Simulation summary

gaseous TeH(OMe)⁺, doublet, cation of: hydrido(methoxo)tellurium by ωB97X-D3(BJ) -> Te-H distance (center to ligand) 1.657 Å, Te-O distance 1.876 Å, H-Te-O angle 91 degrees
gaseous TeHPh⁻, doublet, anion of: hydrido(phenyl)tellurium by ωB97X-D3(BJ) (remark: the ion is at best metastable) -> Te-H distance (center to ligand) 1.673 Å, Te-C distance (center to ligand) 2.476 Å, C-Te-H angle 77 degrees
gaseous TeH(SH), name: hydrido(sulfanyl)tellurium by ωB97X-D3(BJ) -> Te-H distance (center to ligand) 1.655 Å, Te-S distance 2.363 Å, H-Te-S angle 96 degrees
gaseous TeH(iPr) by PBE0-D3(BJ) -> Te-H distance (centre to ligand) 1.659 Å, Te-C distance (centre to ligand) 2.171 Å, intrinsic atomic orbital charge on the central Te 0.10 e, Bader charge on the central Te 0.37 e